{"compound": "tetragonal PbBaCs2Cl6", "space_group": "P4/mmm", "system": "P = 6 GPa", "method": "GLLB-SC", "harmonic average of the effective mass of holes over crystal directions [m_0]": 0.279}